DFT results

[r2SCAN0] CsPbBrCl2 in Pmn21 (remark: doubtful: it includes the strain energy of another functional's geometry): excess enthalpy over a mechanical mixture of Pnma CsPbBr3 and Pnma CsPbCl3 = 2.841 meV/atom